monoclinic Hf$_{2}$S$_{10}$Sn$_{2}$Zr (Cm) / r2SCAN+rVV10 / energy of formation -1.32 eV/atom
HfPt5Al (P4/mmm), Pd substituting for Pt (11-fold site), 1 in 20 / hybrid DFT (HSE06) / density of states within about 0.4 eV of the Fermi level 0.239 states/eV per atom
tetragonal Ga$_{3}$In (1 0 0) surface (I4/mmm), 4.1 Å film / HISS / calculated band gap 0.00 eV
triclinic AsGe$_{2}$HgP$_{3}$Zn (P1) / HSE12 / mean electron mass 0.10 m_e
tetragonal AsCu$_{2}$NiS$_{4}$ (1 0 0) surface (I-42m), 10.4 Å film / DFT (PBEsol) / surface energy 0.59 J/m2
monoclinic As$_{2}$InRbZn (1 0 0) surface (C2/m), 20.2 Å film / DFT (r2SCAN) / calculated band gap 0.66 eV
CuAgZnSiS2Te2 (C2) / N12 / energy of formation -0.24 eV/atom
hexagonal Al$_{2}$Pt$_{3}$Sc (10-10) surface (P6$_{3}$/mmc), 11.1 Å film / r2SCAN+SOC / work function 4.45 eV
orthorhombic Ir$_{2}$RhW (Amm2), Co$_{\mathrm{Ir}}$ center (site 2 of 3), 1 in 16 / r2SCAN+SOC / density of states within about 0.4 eV of the Fermi level 0.618 states/eV per atom
La$_{2}$Pt$_{6}$Zn, (0001) film, about 12 Å thick (on the ordered crystal's own axes) / hybrid DFT (HSE06) / work function 4.77 eV
monoclinic As$_{3}$Ge$_{2}$Mg$_{2}$Sb (C2) / LC-ωPBE (remark: doubtful: it includes the strain energy of another functional's geometry) / energy of mixing from MgGeAs2 and MgGeSb2 in the I-42d structure 15.03 meV/atom
CaIrB (C2/m) / DFT (r2SCAN) / calculated band gap 0.00 eV
tetragonal B$_{2}$Mo$_{2}$Ta (P4/mbm), C$_{\mathrm{B}}$ center, 1 in 12 / SG4 / density of states within about 0.4 eV of the Fermi level 0.477 states/eV per atom
monoclinic Cd$_{2}$Mg$_{2}$S$_{5}$Zn (Cm) / DFT (PBEsol) / energy of formation -0.98 eV/atom
rhombohedral In$_{6}$O$_{12}$Re (R-3), Cu$_{\mathrm{i}}^{0}$ center, 38-atom cell, from the pure elements / SevenNet-0 (machine-learned potential) / defect formation energy 2.43 eV
tetragonal Cu$_{2}$STe (1 1 0) surface (I-42d), 5.8 Å film / DFT (PBEsol) / work function 5.37 eV